Simulation summary

With WC, we obtain for TiSn [P63mc] a near-Fermi-level density of states (DOS, window half-width ≈ 0.2 eV) of 1.010 states/eV per atom, a degree of spin polarisation around E_F of 3.34 % and a maximum site-projected spin moment of 1.223 Bohr magnetons.
With r2SCAN meta-GGA, we obtain for Ge2SiC [P3m1] (-1.5% biaxial strain in the (0001) plane) (remark: doubtful) a near-Fermi-level density of states (DOS, window half-width ≈ 0.2 eV) of 0.140 states/eV per atom.
Calculations on WC-type tantalum mononitride (under uniaxial strain of +1.6% in the [11̄00] direction) with revPBE yield a near-Fermi-level density of states (DOS, window half-width ≈ 0.2 eV) of 0.030 states/eV per atom, a strain energy per atom of 4.616 meV per atom and a uniaxial tensile stress (negative in compression) of 8.554 GPa.
Calculations on Mn1 O3 Pb1 [R3̄c, no. 167] (at p = 2.5 GPa) with RPBE yield a near-Fermi-level density of states (DOS, window half-width ≈ 0.2 eV) of 0.264 states/eV per atom, a degree of spin polarisation around E_F of 93.60 % and a maximum site-projected spin moment of 2.561 Bohr magnetons.